Computed values

At the phonons alone in r2SCAN, at 300 K level, AuGeNa [Imm2, orthorhombic] shows an electron MFP at room temperature from r²SCAN of 10.8 nm.
At the phonons alone in r2SCAN, at 300 K level, TiZnAl2 [P4/mmm] shows an electron MFP at room temperature from r²SCAN of 22.0 nm.
According to phonons alone in r2SCAN, at 300 K, cubic Laves phase Al₂Ca has an electron MFP at room temperature from r²SCAN of 12.0 nm.
At the phonons alone in r2SCAN, at 300 K level, CoPd3Bi8 [P2/m] shows an electron MFP at room temperature from r²SCAN of 7.9 nm.
At the phonons alone in r2SCAN, at 300 K level, Ir2ZrSi [Cmcm] shows an electron MFP at room temperature from r²SCAN of 3.7 nm.
According to phonons alone in r2SCAN, at 300 K, SiTaZr [I4/mmm, tetragonal] has an electron MFP at room temperature from r²SCAN of 9.9 nm.
At the phonons alone in r2SCAN, at 300 K level, W5Mo7 [P2/m] shows an electron MFP at room temperature from r²SCAN of 14.5 nm.
According to phonons alone in r2SCAN, at 300 K, Li2CuAs [P63/mmc] has an electron MFP at room temperature from r²SCAN of 18.0 nm.
According to phonons alone in r2SCAN, at 300 K, Zr4AlN2 [Cmcm] has an electron MFP at room temperature from r²SCAN of 5.4 nm.
According to phonons alone in r2SCAN, at 300 K, DyP₂Pd₈ [C2/m, monoclinic] has an electron MFP at room temperature from r²SCAN of 7.3 nm.
At the phonons alone in r2SCAN, at 300 K level, Cu₂Ge₃Sr₃ [Cmcm, orthorhombic] shows an electron MFP at room temperature from r²SCAN of 3.3 nm.
According to phonons alone in r2SCAN, at 300 K, NTiV [P4/nmm, tetragonal] has an electron MFP at room temperature from r²SCAN of 8.0 nm.
According to phonons alone in r2SCAN, at 300 K, V3CP [Cmcm] has an electron MFP at room temperature from r²SCAN of 2.3 nm.
At the phonons alone in r2SCAN, at 300 K level, Cu₄Sc₃Si₄ [Immm, orthorhombic] shows an electron MFP at room temperature from r²SCAN of 18.3 nm.
According to phonons alone in r2SCAN, at 300 K, CaPd₅Si [P4/mmm, tetragonal] has an electron MFP at room temperature from r²SCAN of 29.2 nm.
According to phonons alone in r2SCAN, at 300 K, As₂TeY₃ [P3̄m1, trigonal] has an electron MFP at room temperature from r²SCAN of 15.4 nm.